DFT results

## PuLiO$_{4}$ (P2$_{1}$/c)
r²SCAN shifted to the HSE06 gap results
refractive index at 589 nm for light polarized at 7° to a: 2.15
refractive index for 589 nm light polarised parallel to the b-axis: 2.23
refractive index at 589 nm nearly normal to the ab plane: 2.45